Computed values

orthorhombic intermetallic Sc$_{3}$Au$_{4}$Ga$_{4}$ (Immm, No. 71) / r2SCAN / plasma energy ħω_p 4.07 eV / Fermi velocity v$_{F}$ (rms) 5.20 ×10⁵ m/s / ρλ 17.2 ×10⁻¹⁶ Ω m² / smallest principal plasma frequency 2.41 eV / maximum plasma frequency 5.49 eV / resistivity × MFP along the best axis 10.2 ×10⁻¹⁶ Ω m²
hexagonal LaIr$_{6}$Si$_{4}$ (lanthanum iridium silicide) (P-6m2, No. 187) / r2SCAN / plasma energy ħω_p 2.63 eV / Fermi velocity v$_{F}$ (rms) 3.70 ×10⁵ m/s / ρλ 30.1 ×10⁻¹⁶ Ω m² / smallest principal plasma frequency 2.33 eV / maximum plasma frequency 3.16 eV / resistivity × MFP along the best axis 24.0 ×10⁻¹⁶ Ω m²
orthorhombic intermetallic TiNi$_{6}$Al$_{5}$ (Immm, No. 71) / r2SCAN / plasma energy ħω_p 4.22 eV / Fermi velocity v$_{F}$ (rms) 4.12 ×10⁵ m/s / ρλ 11.9 ×10⁻¹⁶ Ω m² / smallest principal plasma frequency 3.43 eV / maximum plasma frequency 4.82 eV / resistivity × MFP along the best axis 9.31 ×10⁻¹⁶ Ω m²
monoclinic RhTi$_{2}$Se$_{6}$ (rhodium titanium selenide) (C2/m, No. 12) / r2SCAN+rVV10 / plasma energy ħω_p 2.19 eV / Fermi velocity v$_{F}$ (rms) 4.07 ×10⁵ m/s / ρλ 47.4 ×10⁻¹⁶ Ω m² / smallest principal plasma frequency 0.60 eV / maximum plasma frequency 3.60 eV / resistivity × MFP along the best axis 18.7 ×10⁻¹⁶ Ω m²
tetragonal Ta$_{4}$NiP (tantalum nickel phosphide) (I422, No. 97) / r2SCAN / plasma energy ħω_p 3.32 eV / Fermi velocity v$_{F}$ (rms) 3.62 ×10⁵ m/s / ρλ 16.8 ×10⁻¹⁶ Ω m² / smallest principal plasma frequency 2.66 eV / maximum plasma frequency 4.36 eV / resistivity × MFP along the best axis 9.79 ×10⁻¹⁶ Ω m²
monoclinic Ca$_{2}$IrGe$_{2}$ (calcium iridium germanide) (C2/m, No. 12) / r2SCAN / plasma energy ħω_p 2.84 eV / Fermi velocity v$_{F}$ (rms) 4.30 ×10⁵ m/s / ρλ 27.7 ×10⁻¹⁶ Ω m² / smallest principal plasma frequency 1.87 eV / maximum plasma frequency 3.84 eV / resistivity × MFP along the best axis 15.5 ×10⁻¹⁶ Ω m²
tetragonal Ca$_{5}$Sn$_{3}$H (calcium tin hydride) (I4/mcm, No. 140) / r2SCAN / plasma energy ħω_p 1.59 eV / Fermi velocity v$_{F}$ (rms) 2.00 ×10⁵ m/s / ρλ 43.4 ×10⁻¹⁶ Ω m² / smallest principal plasma frequency 1.29 eV / maximum plasma frequency 2.06 eV / resistivity × MFP along the best axis 27.7 ×10⁻¹⁶ Ω m²
TiV4Mn5 (P4/mmm) / r2SCAN / plasma energy ħω_p 3.69 eV / Fermi velocity v$_{F}$ (rms) 3.85 ×10⁵ m/s / ρλ 15.8 ×10⁻¹⁶ Ω m² / smallest principal plasma frequency 3.47 eV / maximum plasma frequency 3.80 eV / resistivity × MFP along the best axis 14.4 ×10⁻¹⁶ Ω m²
Sr6Au5 (Immm) / r2SCAN / plasma energy ħω_p 3.33 eV / Fermi velocity v$_{F}$ (rms) 4.23 ×10⁵ m/s / ρλ 20.0 ×10⁻¹⁶ Ω m² / smallest principal plasma frequency 2.82 eV / maximum plasma frequency 3.89 eV / resistivity × MFP along the best axis 16.4 ×10⁻¹⁶ Ω m²
monoclinic GeSbSc$_{4}$Se$_{2}$ (P2/m, No. 10) / r2SCAN / plasma energy ħω_p 3.59 eV / Fermi velocity v$_{F}$ (rms) 6.32 ×10⁵ m/s / ρλ 24.3 ×10⁻¹⁶ Ω m² / smallest principal plasma frequency 3.47 eV / maximum plasma frequency 3.72 eV / resistivity × MFP along the best axis 23.0 ×10⁻¹⁶ Ω m²
tetragonal intermetallic MnFe$_{2}$Ni (I4/mmm, No. 139) / r2SCAN / plasma energy ħω_p 4.41 eV / Fermi velocity v$_{F}$ (rms) 3.71 ×10⁵ m/s / ρλ 10.7 ×10⁻¹⁶ Ω m² / smallest principal plasma frequency 4.07 eV / maximum plasma frequency 4.57 eV / resistivity × MFP along the best axis 10.2 ×10⁻¹⁶ Ω m²
Y2PtCuGa4 (Amm2) / r2SCAN / plasma energy ħω_p 3.32 eV / Fermi velocity v$_{F}$ (rms) 5.24 ×10⁵ m/s / ρλ 25.5 ×10⁻¹⁶ Ω m² / smallest principal plasma frequency 2.57 eV / maximum plasma frequency 3.80 eV / resistivity × MFP along the best axis 19.5 ×10⁻¹⁶ Ω m²